Computed values

Q: What does rVV10 give for SnGeSe4 (space group P-3m1) (remark: without LO-TO splitting)?
A: The highest optical phonon frequency at Γ is 244 cm-1.

Q: What does DFT-PBEsol give for tetragonal calcium disilicide (CaSi2) (space group I4_1/amd, No. 141)?
A: The E_f is -0.42 eV per atom.
In experiments on CaSi2 (R-3m), the formation enthalpy is -151.04 kJ/mol.

Task: estimate the AM05 result for monoclinic Be3ZnO3S (space group Pm, No. 6) (remark: doubtful).
Answer: incompressibility 136 GPa

Task: estimate the SevenNet-0 (machine-learned potential) result for GaAlN2O8 (space group C2) (-0.8% biaxial strain in the (001) plane).
Answer: E_strained − E_unstrained 0.270 meV per atom and mean in-plane stress σ∥ (positive = tensile) -0.487 GPa

Q: What does DFT (LDA) give for trigonal SnSi2Ge3 (space group P3m1, No. 156) (uniaxial strain ∥ [0001]: -0.5%)?
A: The average volume per atom is 22.9 Å3/atom.

Task: estimate the DFT-PBE result for Au2SnS3 (space group Cc).
Answer: me* 0.69 m₀

Task: estimate the DFT-PBE result for orthorhombic potassium niobium oxide (KNbO3) (space group Amm2, No. 38) (Amm2 symmetry before relaxation).
Answer: theoretical direct band gap 2.893 eV

Task: estimate the DFT-PBE result for tetragonal Ga4Al2P3Sb3 (space group P-4m2, No. 115) (remark: doubtful: the gap is so narrow that the bands may be inverted).
Answer: reciprocal of the direction-averaged inverse hole effective mass 0.089 m₀

Q: What does DFT-PBEsol give for Ga3AsSb2 (space group Imm2) (+1.8% shear strain between [010] and [001])?
A: The E_strained − E_unstrained is 1.146 meV per atom and the stress in shear is 0.762 GPa.

Q: What does DFT-PBE give for tetragonal HfCoNiSi2 (space group I-4m2, No. 119)?
A: The total magnetic moment per atom is 0.15 Bohr magnetons per atom.

Q: What does GW (G0W0 from PBE) give for rhombohedral InBN2 (space group R3m, No. 160) (pressurized to 8 GPa)?
A: The theoretical direct band gap is 1.603 eV.

Q: What does DFT-PBEsol give for PtNiSi (space group F-43m)?
A: The average volume per atom is 14.2 Å3/atom.

Q: What does PBE+D3(BJ) give for Br2Cl3F3 (space group Cm) (+1.5% biaxial strain in the (001) plane)?
A: The longest Br–X distance (X = first-shell neighbor) is 2.575 angstrom and the lattice strain Δd/d0 of the (001) planes is -1.036 %.

Task: estimate the DFT-PBE result for trigonal ordered Cd0.5Mg0.5Te (space group P3m1, No. 156).
Answer: theoretical band gap 1.27 eV

Q: What does DFT-PBEsol give for orthorhombic Sc2NbO5 (space group Cmc2_1, No. 36)?
A: The electronic DOS in a window of about ±0.4 eV centered on the Fermi energy is 0.362 states/eV per atom.

Q: What does optB88-vdW give for ZrSn3S8 (space group C2/m) (+0.5% uniaxial strain along [010]) (remark: doubtful: the k-points may have missed a band edge, or a crossing of bands)?
A: The theoretical band gap is 0.00 eV.